V₄NiZn₅O₁₆ in C2/m, No. 12 | DFT-HSE06 | mean interatomic distance between zinc and its 6 nearest neighbouring atoms 2.108 Å | mean interatomic distance between nickel and its 6 nearest neighbouring atoms 2.085 Å